Computed values

r²SCAN gives Sc5Fe in C2/m an elastic stiffness constant C11 of 112 GPa, an elastic stiffness constant C12 of 29.5 GPa, an elastic stiffness constant C13 of 33.2 GPa, an elastic stiffness constant C22 of 124 GPa, an elastic stiffness constant C23 of 37.2 GPa and an elastic stiffness constant C33 of 98.6 GPa.
r2SCAN+rVV10 predicts that C10H12La2O16 in P21/c, monoclinic has an elastic stiffness constant C44 of 21.5 GPa, an elastic stiffness constant C55 of 15.9 GPa, an elastic stiffness constant C66 of 21.9 GPa, an elastic stiffness constant C15 of 11.1 GPa, an elastic stiffness constant C25 of -0.5 GPa and an elastic stiffness constant C35 of 0.9 GPa.
r²SCAN predicts that In2NiZr in Cmcm, orthorhombic has an elastic stiffness constant C11 of 162 GPa, an elastic stiffness constant C12 of 61.3 GPa, an elastic stiffness constant C13 of 128 GPa, an elastic stiffness constant C22 of 197 GPa, an elastic stiffness constant C23 of 84.4 GPa and an elastic stiffness constant C33 of 153 GPa.
r²SCAN predicts that ordered Hf0.5Ti0.5Pd2 in C2/m, monoclinic has an elastic stiffness constant C11 of 295 GPa, an elastic stiffness constant C12 of 137 GPa, an elastic stiffness constant C13 of 96.0 GPa, an elastic stiffness constant C22 of 253 GPa, an elastic stiffness constant C23 of 134 GPa and an elastic stiffness constant C33 of 294 GPa.
r2SCAN+rVV10 predicts that C6H2O2N2Cl2 in P-1, triclinic has an elastic stiffness constant C45 of 1.5 GPa, an elastic stiffness constant C46 of -1.0 GPa and an elastic stiffness constant C56 of -1.9 GPa.
r2SCAN+rVV10 gives C12H10F3N3O in P-1, triclinic an elastic stiffness constant C24 of -1.0 GPa, an elastic stiffness constant C25 of -1.0 GPa, an elastic stiffness constant C26 of 0.2 GPa, an elastic stiffness constant C34 of 2.3 GPa, an elastic stiffness constant C35 of -0.3 GPa and an elastic stiffness constant C36 of -0.7 GPa.
r²SCAN predicts that Ag5Sn in C2/m has an elastic stiffness constant C11 of 137 GPa, an elastic stiffness constant C12 of 79.5 GPa, an elastic stiffness constant C13 of 67.7 GPa, an elastic stiffness constant C22 of 137 GPa, an elastic stiffness constant C23 of 66.6 GPa and an elastic stiffness constant C33 of 146 GPa.
r2SCAN+rVV10 predicts that Y6Bi3As2Te in C2/m has an elastic stiffness constant C46 of -9.6 GPa.
r2SCAN+rVV10 predicts that Er(IO3)3·2H2O in P-1, triclinic has an elastic stiffness constant C45 of -0.8 GPa, an elastic stiffness constant C46 of 0.9 GPa and an elastic stiffness constant C56 of 4.0 GPa.
r2SCAN+rVV10 predicts that Bi2Hg in P-3m1, trigonal has an elastic stiffness constant C11 of 54.4 GPa, an elastic stiffness constant C12 of 12.3 GPa, an elastic stiffness constant C13 of 23.1 GPa, an elastic stiffness constant C33 of 27.7 GPa, an elastic stiffness constant C44 of 16.2 GPa and an elastic stiffness constant C14 of -11.7 GPa.
r²SCAN predicts that LaNaO12P4 in P21/c, monoclinic has an elastic stiffness constant C46 of -2.5 GPa.
r²SCAN gives BIrPd in Fdd2, orthorhombic an elastic stiffness constant C11 of 336 GPa, an elastic stiffness constant C12 of 173 GPa, an elastic stiffness constant C13 of 231 GPa, an elastic stiffness constant C22 of 412 GPa, an elastic stiffness constant C23 of 159 GPa and an elastic stiffness constant C33 of 366 GPa.
r²SCAN predicts that Hf2TiC2 in C2/m has an elastic stiffness constant C11 of 372 GPa, an elastic stiffness constant C12 of 82.8 GPa, an elastic stiffness constant C13 of 99.4 GPa, an elastic stiffness constant C22 of 419 GPa, an elastic stiffness constant C23 of 91.1 GPa and an elastic stiffness constant C33 of 349 GPa.
r2SCAN+rVV10 gives C4Cl17Gd10 in P-1, triclinic an elastic stiffness constant C11 of 70.6 GPa, an elastic stiffness constant C12 of 10.5 GPa, an elastic stiffness constant C13 of 16.6 GPa, an elastic stiffness constant C22 of 70.9 GPa, an elastic stiffness constant C23 of 12.4 GPa and an elastic stiffness constant C33 of 53.3 GPa.
r²SCAN gives Mo2Cu3Ga8 in I-43d an elastic stiffness constant C11 of 168 GPa, an elastic stiffness constant C12 of 91.0 GPa and an elastic stiffness constant C44 of 82.1 GPa.
r²SCAN gives MoO8V2 in C2/m, monoclinic an elastic stiffness constant C46 of -0.1 GPa.
r²SCAN gives FeTi4V in C2/m, monoclinic an elastic stiffness constant C11 of 199 GPa, an elastic stiffness constant C12 of 84.8 GPa, an elastic stiffness constant C13 of 51.8 GPa, an elastic stiffness constant C22 of 181 GPa, an elastic stiffness constant C23 of 92.0 GPa and an elastic stiffness constant C33 of 196 GPa.
r²SCAN predicts that MgNi2Sn in P63/mmc, hexagonal has an elastic stiffness constant C11 of 205 GPa, an elastic stiffness constant C12 of 69.9 GPa, an elastic stiffness constant C13 of 71.8 GPa, an elastic stiffness constant C33 of 282 GPa and an elastic stiffness constant C44 of 45.6 GPa.
r2SCAN+rVV10 predicts that La2GaP in Cmcm has an elastic stiffness constant C44 of 25.7 GPa, an elastic stiffness constant C55 of 62.0 GPa and an elastic stiffness constant C66 of 27.4 GPa.
r²SCAN gives InMnS3Sc in Cmcm, orthorhombic an elastic stiffness constant C11 of 74.9 GPa, an elastic stiffness constant C12 of 7.6 GPa, an elastic stiffness constant C13 of 18.4 GPa, an elastic stiffness constant C22 of 26.0 GPa, an elastic stiffness constant C23 of 13.4 GPa and an elastic stiffness constant C33 of 113 GPa.
r²SCAN gives Ba6NiPdAu2 in R3 an elastic stiffness constant C11 of 32.0 GPa, an elastic stiffness constant C12 of 16.2 GPa, an elastic stiffness constant C13 of 16.0 GPa, an elastic stiffness constant C33 of 32.6 GPa, an elastic stiffness constant C44 of 10.9 GPa and an elastic stiffness constant C14 of -0.6 GPa.
r²SCAN gives HfZr6Al in P4/mmm an elastic stiffness constant C11 of 165 GPa, an elastic stiffness constant C12 of 51.2 GPa, an elastic stiffness constant C13 of 77.2 GPa, an elastic stiffness constant C33 of 118 GPa, an elastic stiffness constant C44 of 61.7 GPa and an elastic stiffness constant C66 of 21.1 GPa.
r2SCAN+rVV10 predicts that BaRhSb2 in Cmcm, orthorhombic has an elastic stiffness constant C44 of 26.2 GPa, an elastic stiffness constant C55 of 29.8 GPa and an elastic stiffness constant C66 of 34.3 GPa.
r2SCAN+rVV10 gives C14H14N2S3 in P-1 an elastic stiffness constant C11 of 18.3 GPa, an elastic stiffness constant C12 of 12.6 GPa, an elastic stiffness constant C13 of 6.6 GPa, an elastic stiffness constant C22 of 24.7 GPa, an elastic stiffness constant C23 of 7.2 GPa and an elastic stiffness constant C33 of 18.9 GPa.
r²SCAN gives Co5Ir in P-62m, hexagonal an elastic stiffness constant C11 of 379 GPa, an elastic stiffness constant C12 of 214 GPa, an elastic stiffness constant C13 of 143 GPa, an elastic stiffness constant C33 of 446 GPa and an elastic stiffness constant C44 of 99.5 GPa.
r2SCAN+rVV10 gives C5H4N2O5Pb in P21/c an elastic stiffness constant C11 of 79.7 GPa, an elastic stiffness constant C12 of 18.9 GPa, an elastic stiffness constant C13 of 20.4 GPa, an elastic stiffness constant C22 of 47.7 GPa, an elastic stiffness constant C23 of 17.4 GPa and an elastic stiffness constant C33 of 29.4 GPa.
r²SCAN gives Ga4LaRh2Ru in R-3m, rhombohedral an elastic stiffness constant C11 of 240 GPa, an elastic stiffness constant C12 of 104 GPa, an elastic stiffness constant C13 of 78.5 GPa, an elastic stiffness constant C33 of 160 GPa, an elastic stiffness constant C44 of 68.0 GPa and an elastic stiffness constant C14 of -27.4 GPa.
r²SCAN predicts that I6K2O18Ti in R-3, rhombohedral has an elastic stiffness constant C11 of 66.7 GPa, an elastic stiffness constant C12 of 19.5 GPa, an elastic stiffness constant C13 of 7.5 GPa, an elastic stiffness constant C33 of 56.8 GPa, an elastic stiffness constant C44 of 21.9 GPa and an elastic stiffness constant C14 of 1.7 GPa.
r2SCAN+U+rVV10 predicts that CrF10Sb in P21/c, monoclinic has an elastic stiffness constant C44 of 16.2 GPa, an elastic stiffness constant C55 of 14.3 GPa, an elastic stiffness constant C66 of 13.7 GPa, an elastic stiffness constant C15 of 1.9 GPa, an elastic stiffness constant C25 of -0.6 GPa and an elastic stiffness constant C35 of 0.9 GPa.
r2SCAN+rVV10 predicts that Bi3CaSr in Pnna, orthorhombic has an elastic stiffness constant C11 of 74.1 GPa, an elastic stiffness constant C12 of 30.8 GPa, an elastic stiffness constant C13 of 25.5 GPa, an elastic stiffness constant C22 of 58.0 GPa, an elastic stiffness constant C23 of 29.3 GPa and an elastic stiffness constant C33 of 65.2 GPa.
r²SCAN gives CCr3Ge in Cmcm, orthorhombic an elastic stiffness constant C11 of 300 GPa, an elastic stiffness constant C12 of 66.8 GPa, an elastic stiffness constant C13 of 45.4 GPa, an elastic stiffness constant C22 of 212 GPa, an elastic stiffness constant C23 of 128 GPa and an elastic stiffness constant C33 of 267 GPa.
r²SCAN gives ordered Sr0.5Ca0.5TiO3 in Cmcm, orthorhombic an elastic stiffness constant C11 of 326 GPa, an elastic stiffness constant C12 of 117 GPa, an elastic stiffness constant C13 of 96.9 GPa, an elastic stiffness constant C22 of 329 GPa, an elastic stiffness constant C23 of 148 GPa and an elastic stiffness constant C33 of 325 GPa.